Simulation summary

thermal ALD of Ni on Ni(111) from Ni(EtCp)2, then N2H4, doses: 10 Pa for 2 s then 100 Pa for 10 s, with 5 s purges | a mean-field microkinetic model on optB88-vdW//rev-vdW-DF2 (worse than guessing on published processes) (remark: this model missed its lab check; the model has no sink for the precursor's carbon, so any that stays limits growth; saturation is unsure, as dense layers rebuild the surface) | lowest temperature of the ALD window (scanned from 50 to 400 °C): 400 °C
thermal ALD of IrAl on Al/Ir-terminated IrAl(110) from IrF6, then Al(CH3)2Cl, then H2, doses: 10 Pa for 2 s then 100 Pa for 10 s then 100 Pa for 10 s, with 5 s purges | a mean-field microkinetic model on RPBE//rev-vdW-DF2 (worse than guessing on published processes) (remark: this model missed its lab check; the window may not be saturated; saturation is unsure, as dense layers rebuild the surface; the window has gaps; a dose's limit may be the assumed depth at some temperatures) | lowest temperature of the ALD window (scanned from 50 to 400 °C): 300 °C
thermal ALD of Rh on Rh(100) from [RhCl(CO)2]2, then O3, doses: 10 Pa for 2 s then 100 Pa for 10 s, with 5 s purges | a mean-field microkinetic model on RPBE//rev-vdW-DF2 (worse than guessing on published processes) (remark: this model missed its lab check; the model has no sink for the precursor's carbon, so any that stays limits growth; saturation is unsure, as dense layers rebuild the surface) | lowest temperature of the ALD window (scanned from 50 to 400 °C): 150 °C
thermal ALD of Ir on Ir(100) from Ir(CH2CHCH2)3, then H2O, doses: 10 Pa for 2 s then 100 Pa for 10 s, with 5 s purges | a mean-field microkinetic model on optB88-vdW//rev-vdW-DF2 (worse than guessing on published processes) (remark: this model missed its lab check; the model has no sink for the precursor's carbon, so any that stays limits growth) | lowest temperature of the ALD window (scanned from 50 to 400 °C): 200 °C
thermal-mode ALD Ru on Ru(10-11) (precursor: Ru(tmm)(CO)3, tmm = trimethylenemethane, co-reactant: O3), doses: 10 Pa for 2 s then 100 Pa for 10 s, with 5 s purges, tmm: trimethylenemethane | a mean-field microkinetic model on r2SCAN+rVV10//rev-vdW-DF2 (worse than guessing on published processes) (remark: this model missed its lab check; the model has no sink for the precursor's carbon, so any that stays limits growth; saturation is unsure, as dense layers rebuild the surface) | lowest temperature of the ALD window (scanned from 50 to 400 °C): 150 °C
thermal atomic layer deposition of RhSi from Rh(CH2CHCH2)3 and then Si3H8 on the silicon-terminated RhSi(011) surface (MnP structure, b < a < c), doses: 10 Pa for 2 s then 100 Pa for 10 s, with 5 s purges | a mean-field microkinetic model on optB88-vdW//rev-vdW-DF2 (worse than guessing on published processes) (remark: this model missed its lab check; growth from the precursor alone may be false; the precursor already loosens a ligand as it lands; the model has no sink for the precursor's carbon, so any that stays limits growth; the window has gaps; near this end, the deposit may be partly another silicide or the metal) | lowest temperature of the ALD window (scanned from 50 to 400 °C): 50 °C
Co on Co(0001) by thermal ALD, CoCp(CO)2 pulse then N2O pulse, doses: 10 Pa for 2 s then 100 Pa for 10 s, with 5 s purges | a mean-field microkinetic model on r2SCAN+rVV10//rev-vdW-DF2 (worse than guessing on published processes) (remark: this model missed its lab check; the model has no sink for the precursor's carbon, so any that stays limits growth) | lowest temperature of the ALD window (scanned from 50 to 400 °C): 300 °C
WF6/B2H6 thermal ALD process for W on W(110), doses: 10 Pa for 2 s then 100 Pa for 10 s, with 5 s purges | a mean-field microkinetic model on RPBE//rev-vdW-DF2 (worse than guessing on published processes) (remark: this model missed its lab check) | lowest temperature of the ALD window (scanned from 50 to 400 °C): 250 °C | highest temperature of the ALD window (scanned from 50 to 400 °C): 400 °C